r2SCAN+rVV10 run on P-3m1 PtTe2(0001) on Fm-3m SrF2(111) finished: smallest cross-interface atomic separation = 3.59 angstrom, interface dipole potential = -0.0158 eV
r2SCAN+rVV10 run on GaAs(111)A (F-43m) with a Rh(111) (Fm-3m) overlayer, fit 2 (remark: this method failed a lab check: work of separation) finished: ideal work of separation (W_sep) = 2.60 J m⁻²
r2SCAN+rVV10 run on Bi2Te2S(0001) (R-3m) with a TiN(100) (Fm-3m) overlayer (remark: this method failed a lab check: work of separation) finished: ideal work of separation (W_sep) = 0.564 J m⁻²
r2SCAN+rVV10 run on Au(001) on ZrO2(110) (polar orthorhombic hafnia structure) finished: separation between the metal and substrate slabs = 2.32 angstrom
r2SCAN+rVV10 run on Fm-3m Au(111) on R-3 MgPSe3(0001) finished: smallest cross-interface atomic separation = 2.99 angstrom, interface dipole potential = 0.862 eV
r2SCAN+rVV10 with HSE06 band edges run on ZnS(111)A (F-43m) on a CaF2(111) (Fm-3m) substrate, fit 3 finished: barrier height for holes going from ZnS to CaF2 = 4.45 eV, barrier height for electrons going from CaF2 to ZnS = -1.64 eV
r2SCAN with HSE06 band edges run on Tl on CdTe(110) (remark: this method failed a lab check: a barrier's change between two contacts on one III–V crystal; this method failed a lab check: a barrier's change between two nitrides or other such compounds on Si or Ge) finished: n-SBH = 0.297 eV, p-SBH = 0.946 eV
r2SCAN+rVV10 run on Cu(111)/Hf-terminated SrHfO3(101) interface (remark: this method failed a lab check: a work of adhesion's change between two substrates) finished: separation work = 1.23 J m⁻², min(W_sep, 2γ_metal) = 1.23 J m⁻², Young's contact angle = 110 °
HSE06 + spin-orbit coupling run on GaAs1−xPx (x = 0.625)/InxGa1−xAs (x = 0.25), strained to GaAs (001) finished: barrier height for electrons going from GaAs0.375P0.625 to In0.25Ga0.75As = -0.456 eV, barrier height for holes going from GaAs0.375P0.625 to In0.25Ga0.75As = -0.276 eV, theoretical band gap Eg of GaAs0.375P0.625 = 1.68 eV, theoretical band gap Eg of In0.25Ga0.75As = 0.950 eV
r2SCAN+rVV10 with HSE06 band edges run on Ga2O3(100) (C2/m) on an AgGaTe2(103) (I-42d) substrate finished: barrier height for holes going from Ga2O3 to AgGaTe2 = -2.71 eV, barrier height for electrons going from AgGaTe2 to Ga2O3 = 0.399 eV
r2SCAN+rVV10 run on Pm-3m YbHg(110) on Fm-3m Cu(110), fit 2 finished: ideal work of separation (W_sep) = 2.72 J m⁻², smallest cross-interface atomic separation = 2.67 angstrom, contact potential difference = -1.07 eV
HSE06 run on wurtzite ZnO finished: theoretical Eg^dir = 2.53 eV [measured: band gap 3.3 eV (hexagonal)]
r2SCAN+rVV10 with HSE06 band edges run on InSb(110) (F-43m) on an InGaP2(112) (P-4m2) [zincblende (110)] substrate finished: barrier height for holes going from InSb to InGaP2 = 0.698 eV, barrier height for electrons going from InGaP2 to InSb = -0.994 eV
r2SCAN+rVV10 run on Pnnm FeSe2(010) on I-42d CuBSe2(110) finished: ideal work of separation (W_sep) = 1.48 J m⁻², smallest cross-interface atomic separation = 2.08 angstrom, interface dipole potential = 0.0155 eV
r2SCAN+rVV10 run on Fm-3m Xe(110) on I-42d CdSnAs2(110) finished: ideal work of separation (W_sep) = 0.201 J m⁻², smallest cross-interface atomic separation = 3.61 angstrom, interface dipole potential = -0.439 eV
r²SCAN run on Y7Rh3 (space group #186) finished: bulk modulus K = 62 GPa